Q: What does DFT (PBEsol) give for the (110) surface of Sc6As2S [C2/m] (14.1 Å film)?
A: The density of states within about 0.2 eV of the Fermi level is 1.218 states/eV per atom.

Q: What does HSE06 hybrid DFT give for the (101) facet of Co2Fe6N [I4/mmm] (4.1 Å slab)?
A: The density of states within about 0.2 eV of the Fermi level is 0.319 states/eV per atom, the spin polarisation near the Fermi level is -54.13 % and the largest spin moment on one atom is 3.196 μB.

Q: What does MS1 give for the (110) surface of MgTiAu4 [P4/mmm] (7.2 Å film)?
A: The density of states within about 0.2 eV of the Fermi level is 0.679 states/eV per atom.

Task: estimate the rev-vdW-DF2 result for the (100) facet of RhLaSb2 [P4/nmm] (13.1 Å slab).
Answer: density of states within about 0.2 eV of the Fermi level 0.650 states/eV per atom

Q: What does HSE06 hybrid DFT give for InSc2N [Cmcm]?
A: The density of states within about 0.2 eV of the Fermi level is 0.534 states/eV per atom.

Q: What does r2SCAN meta-GGA give for Au (gold) [R-3m]?
A: The density of states within about 0.2 eV of the Fermi level is 0.278 states/eV per atom and the mean Fermi velocity is 13.67 10⁵ m/s.

Task: estimate the r2SCAN+SOC result for the (100) facet of Sc4AsTe3 [I4/mmm] (8.5 Å slab) (remark: doubtful).
Answer: density of states within about 0.2 eV of the Fermi level 0.606 states/eV per atom

Task: estimate the DFT (PBEsol) result for the (11-20) surface of CaCuAs [P-6m2] (10.2 Å film).
Answer: density of states within about 0.2 eV of the Fermi level 0.230 states/eV per atom

Task: estimate the HISS result for the (10-11) facet of Sn3AgAu3 [R-3] (12.9 Å slab).
Answer: density of states within about 0.2 eV of the Fermi level 0.360 states/eV per atom

Task: estimate the r2SCAN+rVV10 result for the (0001) facet of Al4Pt2Co [R-3m] (13.5 Å slab).
Answer: density of states within about 0.2 eV of the Fermi level 0.147 states/eV per atom

Task: estimate the HSEsol result for a (001) film of LaSn (about 13 Å thick).
Answer: density of states within about 0.2 eV of the Fermi level 0.491 states/eV per atom

Q: What does optB88-vdW give for the (110) surface of Pd4AuZn5 [P4/mmm] (4.1 Å film)?
A: The density of states within about 0.2 eV of the Fermi level is 0.397 states/eV per atom.

Task: estimate the WC result for a thin film exposing the (001) face of HfGe (thickness ≈ 10 Å).
Answer: density of states within about 0.2 eV of the Fermi level 0.330 states/eV per atom

Q: What does HSE06 hybrid DFT give for the (11-20) facet of Sn2AuNi2 [P3m1] (6.4 Å slab) (remark: doubtful)?
A: The density of states within about 0.2 eV of the Fermi level is 0.422 states/eV per atom.

Task: estimate the r2SCAN+SOC result for the (110) facet of Zn2Au2Ti [Cmcm] (8.2 Å slab).
Answer: density of states within about 0.2 eV of the Fermi level 0.645 states/eV per atom

Task: estimate the DFT (PBEsol) result for MoTi3C4 [I4/mmm].
Answer: density of states within about 0.2 eV of the Fermi level 0.295 states/eV per atom, shear modulus (Hill average) 218.8 GPa, Young's modulus (Hill average) 526.9 GPa, elastic constant C11 650.6 GPa, elastic constant C12 128.2 GPa and elastic constant C13 120.0 GPa